Within r²SCAN + SOC, SrCu2F8 (strontium copper fluoride) (space group I422) (remark: The holes are so heavy that they may hop rather than move in bands, which the calculation assumes) is found to have an intrinsic a-axis conductivity normalised by the relaxation time τ at 900 K of 8.1e-05 ×10¹⁸ per Ω m s and a ratio of c-axis electrical conductivity to relaxation time at 900 K without doping of 7.9e-05 ×10¹⁸ per Ω m s.